## hexagonal LiSrLaAs₂ (space group P6₃mc, hexagonal)
G0W0 from r²SCAN (with r²SCAN's spin-orbit coupling added) results
calculated lowest direct energy gap at the G0W0 level including spin–orbit interaction: 1.99 eV
calculated energy difference between the lowest direct and fundamental quasiparticle gaps (G₀W₀ including spin–orbit coupling): 0.77 eV

## CsZnSb (space group P63/mmc)
G0W0 from r²SCAN (with r²SCAN's spin-orbit coupling added) results
calculated lowest direct energy gap at the G0W0 level including spin–orbit interaction: 1.16 eV
calculated energy difference between the lowest direct and fundamental quasiparticle gaps (G₀W₀ including spin–orbit coupling): 0.08 eV

## epsilon-indium monoselenide
G0W0 from r²SCAN (with r²SCAN's spin-orbit coupling added) results
calculated lowest direct energy gap at the G0W0 level including spin–orbit interaction: 1.39 eV
calculated energy difference between the lowest direct and fundamental quasiparticle gaps (G₀W₀ including spin–orbit coupling): 0.00 eV

## triclinic Li(CF₄)₃(PF₆) (space group P1̄, triclinic)
G0W0 from r²SCAN results
calculated lowest direct energy gap at the G0W0 level including spin–orbit interaction: 13.59 eV
calculated energy difference between the lowest direct and fundamental quasiparticle gaps (G₀W₀ including spin–orbit coupling): 0.02 eV

## rhombohedral Rb₃SbTe₃Se (space group R3m, rhombohedral)
G0W0 from r²SCAN (with r²SCAN's spin-orbit coupling added) results
calculated lowest direct energy gap at the G0W0 level including spin–orbit interaction: 2.03 eV
calculated energy difference between the lowest direct and fundamental quasiparticle gaps (G₀W₀ including spin–orbit coupling): 0.00 eV

## tetragonal tin selenide (space group I4/m, tetragonal)
G0W0 from r²SCAN (with r²SCAN's spin-orbit coupling added) results
calculated lowest direct energy gap at the G0W0 level including spin–orbit interaction: 1.99 eV
calculated energy difference between the lowest direct and fundamental quasiparticle gaps (G₀W₀ including spin–orbit coupling): 0.45 eV

## w-boron nitride
G0W0 from r²SCAN results
calculated lowest direct energy gap at the G0W0 level including spin–orbit interaction: 10.97 eV
calculated energy difference between the lowest direct and fundamental quasiparticle gaps (G₀W₀ including spin–orbit coupling): 3.62 eV

## tetragonal Ga₂TeSe₂ (space group I4₁md, tetragonal)
G0W0 from r²SCAN (with r²SCAN's spin-orbit coupling added) results
calculated lowest direct energy gap at the G0W0 level including spin–orbit interaction: 2.92 eV
calculated energy difference between the lowest direct and fundamental quasiparticle gaps (G₀W₀ including spin–orbit coupling): 0.10 eV

## rhombohedral BiAlO3 (space group R3c)
G0W0 from r²SCAN (with r²SCAN's spin-orbit coupling added) results
calculated lowest direct energy gap at the G0W0 level including spin–orbit interaction: 4.02 eV
calculated energy difference between the lowest direct and fundamental quasiparticle gaps (G₀W₀ including spin–orbit coupling): 0.06 eV

## In2TeSe2 (space group I41md)
G0W0 from r²SCAN (with r²SCAN's spin-orbit coupling added) results
calculated lowest direct energy gap at the G0W0 level including spin–orbit interaction: 2.49 eV
calculated energy difference between the lowest direct and fundamental quasiparticle gaps (G₀W₀ including spin–orbit coupling): 0.00 eV

## rhombohedral bismuth oxide (space group R3, rhombohedral)
G0W0 from r²SCAN (with r²SCAN's spin-orbit coupling added) results
calculated lowest direct energy gap at the G0W0 level including spin–orbit interaction: 4.13 eV
calculated energy difference between the lowest direct and fundamental quasiparticle gaps (G₀W₀ including spin–orbit coupling): 0.09 eV

## monoclinic CsBi₂VO₆ (space group Cc, monoclinic)
G0W0 from r²SCAN (with r²SCAN's spin-orbit coupling added) results
calculated lowest direct energy gap at the G0W0 level including spin–orbit interaction: 4.57 eV
calculated energy difference between the lowest direct and fundamental quasiparticle gaps (G₀W₀ including spin–orbit coupling): 0.09 eV

## wurtz-stannite Ag₂CdSiS₄
G0W0 from r²SCAN (with r²SCAN's spin-orbit coupling added) results
calculated lowest direct energy gap at the G0W0 level including spin–orbit interaction: 2.39 eV
calculated energy difference between the lowest direct and fundamental quasiparticle gaps (G₀W₀ including spin–orbit coupling): 0.00 eV

## Mg2SiO4 (space group Fd-3m)
G0W0 from r²SCAN results
calculated lowest direct energy gap at the G0W0 level including spin–orbit interaction: 8.66 eV
calculated energy difference between the lowest direct and fundamental quasiparticle gaps (G₀W₀ including spin–orbit coupling): 0.02 eV

## orthorhombic barium zirconium sulfide (space group Cmcm, orthorhombic)
G0W0 from r²SCAN (with r²SCAN's spin-orbit coupling added) results
calculated lowest direct energy gap at the G0W0 level including spin–orbit interaction: 2.04 eV
calculated energy difference between the lowest direct and fundamental quasiparticle gaps (G₀W₀ including spin–orbit coupling): 0.32 eV

## BiVO4 (space group P21/m)
G0W0 from r²SCAN (with r²SCAN's spin-orbit coupling added) results
calculated lowest direct energy gap at the G0W0 level including spin–orbit interaction: 3.85 eV
calculated energy difference between the lowest direct and fundamental quasiparticle gaps (G₀W₀ including spin–orbit coupling): 0.23 eV